compound, case, method, remark, P 2p core-level shift (CLS) referenced to the ideal bulk crystal [eV], P 2p initial-state CLS vs. defect-free bulk [eV], final-state relaxation contribution to the P 2p BE shift from the perfect-lattice value [eV]
zinc-blende GaP, "Se replacing P, charge +1, atom: P with 4 Ga at 2.34 to 2.37 Å, 3.9 Å from the defect", r2SCAN ΔSCF, "such values missed their lab check, which had only other elements; one k-point can split like atoms by about 0.3 eV", 0.34, 0.33, 0.01